DFT-r2SCAN gives Al-for-Si substitution at the (114)[1-10] symmetric tilt grain boundary in WSi2 with the C11b structure (solute swapped for a Si atom 1.7 Å from the plane of the boundary, one per 0.82 nm² of boundary area) (remark: not checked against measurements) a segregation energy from a substitutional site in bulk WSi2 (negative if bound) of 0.16 eV.